At the GGA-PBEsol level, In<sub>3</sub>PtLa in I4mm, tetragonal (+2% biaxial strain in the (001) plane) (remark: without LO-TO splitting) shows a maximum zone-center phonon frequency (no LO-TO splitting) of 196 cm^-1.

According to HSE, WOCl4 in I4 (+0.5% biaxial strain in the (001) plane) has a calculated E<sub>g</sub>^dir of 2.650 eV.

At the GGA-PBEsol level, ordered Rb<sub>0.4</sub>Li<sub>0.6</sub>I in C2/m, monoclinic shows an average electron effective mass of 0.30 m_0.

According to r²SCAN, ordered Ba<sub>0.5</sub>Sr<sub>0.5</sub>MoO<sub>4</sub> in Pm, monoclinic (remark: doubtful) has an average electron effective mass of 5.63 m_0.

At the GGA-PBEsol level, ordered Cd<sub>0.75</sub>Hg<sub>0.25</sub>Te in R3m, rhombohedral shows a lowest optical phonon frequency at Γ (imaginary shown as negative) of 19.77 cm^-1.

According to r²SCAN, NbZr in Imma, orthorhombic has a density of states N(E) averaged over approximately E<sub>F</sub> ± 0.4 eV of 1.556 states/eV per atom.

At the HISS level, ordered Cd<sub>0.2</sub>Hg<sub>0.8</sub>Se<sub>0.8</sub>Te<sub>0.2</sub> in I-4m2, tetragonal shows a calculated electronic band gap of 0.3 eV.

According to LDA, BiGaO3 in Cm has a reciprocal of the direction-averaged inverse hole effective mass of 1.095 m_0.